Computed values

Formula & Symmetry & System & Theory & Result \\
\hline
VO2 & P42nm & transition: Curie & r2SCAN & magnetic disordering energy 113 meV per spin; fraction of the local moment magnitude retained in the spin-disordered state 81 %; change in pressure from ordered to disordered local moments 0.4 GPa \\
TiZnCu$_2$S$_4$ & I$\bar{4}$ & temperature: 600, bands: hse06, doping: 21 & Boltzmann transport at a constant relaxation time (r²SCAN's bands fitted to HSE06's, with spin-orbit coupling) & S (p-type, 10²¹ cm⁻³, 600 K, constant τ) 187 uV/K; m*$_{cond}$ (p = 10²¹ cm⁻³, T = 600 K) 2.65 mₑ; hole complexity factor at 600 K and p = 10²¹ cm⁻³ 2.1; peak thermoelectric power factor (PF) for holes at 600 K with a constant relaxation time of 10 fs 37.2 μW/(cm K²); p-type PF_max (best axis, 600 K, τ = 10 fs) 43.7 μW/(cm K²); p-type power factor anisotropy at 600 K (best-axis peak over worst-axis value at the same doping) 1.8 \\
Be$_3$Si$_6$H$_8$F$_6$ & C2 & - & HSE06 & theoretical minimum direct energy gap 3.23 eV \\
AsTe2 & P21/c & temperature: 900, bands: hse06, carriers: electrons, doping: 19 & phonons at Γ and the response to a field (r²SCAN+rVV10) & low-frequency dielectric constant used as input to AMSET 25.2; effective polar phonon energy 9 meV \\
TiZrY$_2$Ba$_2$N$_6$ & C2 & - & HSEsol & high-frequency dielectric constant ε$_∞$ 6.85; lowest zone-centre optical mode frequency 60 cm^-1; max. Gamma-point phonon frequency (incl. LO/TO splitting) 810 cm^-1 \\
OsWB$_4$ & P$\bar{6}$m2 & - & r2SCAN & absorption length at 30.4 nm (TDDFT) 26.7 nm; absorption length at 58.4 nm (TDDFT) 5.5 nm; TDDFT reflectance at 30.4 nm 0.90 %; TDDFT reflectance at 58.4 nm 48.8 % \\
osmium tetraboride & P4$_2$/nmc & - & MPB, on r²SCAN with the gap of HSE06 & min. pitch of two adjacent waveguides operating at 1550 nm 988 nm \\
SnCd$_5$Cs$_2$Se$_8$ & C2/c & - & r2SCAN & density 4.99 g/cm3; ΔE vs. competing phases -4 meV per atom; energy of cohesion 2.79 eV per atom \\